{"compound": "Sr2MgS3", "space_group": "P-3m1", "method": "DFT-PBEsol", "Debye temperature from elastic constants [K]": 358.3}
{"compound": "Ga2Al4P5As", "space_group": "Cm", "method": "PET-OMAD-S+D3(BJ) (machine-learned potential)", "Debye temperature from elastic constants [K]": 437.2}